First-principles data

face-centered cubic Pt by PW91 → polarization-averaged intraband plasma energy 8.450 eV, direction-averaged ρλ 3.609 10⁻¹⁶ Ω m²; vs lab value: plasma energy 5.15 eV (fcc, optical)